a Na3LiWO5(0 1 0) slab (space group #2) (11.4 Å thin film) was studied in N12-SX, where its calculated VBM–CBM gap equals 4.18 eV.